Computed values

RuPaB4 (Cmmm) by r²SCAN -> colour CIELAB (L*) 73, colour CIELAB (a*) 1, colour CIELAB (b*) -1, colour CIELAB (C*) 1
K3Pr2PmO6 (C2/m) by HSE06 (remark: 4f levels left out) -> calculated band gap 5.11 eV
CaNb2N4 (Cmcm) by HSE06 -> calculated band gap 1.02 eV
La5Pt2Au2 (Cmce) by r²SCAN -> electrons per atom (filled shells, La 5d) 2.2, band centre from the Fermi level (filled shells, La 5d) -2.20 eV, electrons per atom (filled shells, La 4f) 0.2, band centre from the Fermi level (filled shells, La 4f) -2.17 eV, electrons per atom (filled shells, Pt 5d) 8.9, band centre from the Fermi level (filled shells, Pt 5d) -3.56 eV
IrCrGdO6 (P-31c) by r²SCAN+U -> quadrupole coupling size (Cr) 1.72 MHz, highest NQR line (Cr) 0.859 MHz, field gradient Vzz (O) 5.97 ×10²¹ V/m², field gradient's asymmetry (O) 0.32, quadrupole coupling size (O) 3.70 MHz, highest NQR line (O) 1.09 MHz
W2VTa (F-43m) by r²SCAN -> states at Fermi level with spin-orbit coupling 0.89 per eV per atom, cohesive energy with spin-orbit coupling 6.90 eV/atom
SrMnAl3 (Pm-3m) by r²SCAN (remark: metallic, and in good metals electrons carry most of the heat) -> bulk over shear modulus 1.32, longitudinal sound speed 5.59 km/s, transverse sound speed 3.43 km/s, mean sound speed 3.79 km/s, Debye temperature 408 K, minimum lattice thermal conductivity 0.91 W/(m K)
Ta3NaO8 (Ibam) by r²SCAN -> mean Bader basin volume (Na) 8.7 Å³, mean Bader basin volume (Ta) 8.8 Å³, mean Bader basin volume (O) 12.2 Å³